First-principles data

crystal & system & theory & remark & result \\
\hline
the gas-phase dissociative electron attachment e⁻ + SiClI3 → SiI3⁻ + Cl & - & PBE0-D3(BJ)//ωB97X-D3(BJ) & not checked against measurements & thermochemical threshold at 0 K 1.06 eV \\
gaseous SiF3(O2CH) & name: trifluoro(formato)silane & ωB97M-V//ωB97X-D3(BJ) & - & O 2p component of the MO emptied upon vertical ionization 87 %; H 1s component of the MO emptied upon vertical ionization 8 %; root-mean-square orbital radius r$_{rms}$ of the electron removed by vertical ionization 1.3 Å \\